According to PET-MAD-S 1.6 (machine-learned potential), monoclinic GeSi5 (space group P21/m) has a ΔE_f of 0.00 eV per atom. At the AM05 level, rhombohedral Sn2CdZnO6 (space group R3) shows an average volume per atom of 12.3 Å³ per atom. At the GGA-PBEsol level, the (0001) surface of β-Si3N4 (space group P63/m) (5.8 Å film) shows a VBM depth below vacuum of 6.22 eV. At the LDA level, orthorhombic ordered W0.5Mo0.5 (space group Imma) shows a near-Fermi-level density of states (DOS, window half-width ≈ 0.2 eV) of 0.540 states/eV per atom and a Fermi-surface average of v_F of 7.184 10⁵ m/s. According to LDA, Cu (space group Fm-3m) (remark: doubtful) has a near-Fermi-level density of states (DOS, window half-width ≈ 0.4 eV) of 0.293 states/eV per atom. At the GGA-PBEsol level, a (001)-oriented surface of monoclinic GaInO3 (thickness t = 5.9 Å) shows an electron affinity (EA) of 5.87 eV. According to GGA-PBE, a neutral As-on-Al antisite (site 3 of 3) in orthorhombic Al5GaAs6 (space group Pmm2) (cell size N_atoms = 24) has a theoretical electronic gap between occupied and empty levels of 0.110 eV. At the GGA-PBE level, a (100)-oriented surface of monoclinic TiZrGeSi3 (space group C2) (thickness t = 4.4 Å) shows a work function φ of 4.02 eV.